First-principles data

| Crystal | Symmetry | System | Theory | Work function Φ [eV] |
|---|---|---|---|---|
| Ti<sub>2</sub>NbWC<sub>4</sub> | I-4m2, tetragonal | (100) surface | r2SCAN | 3.70 |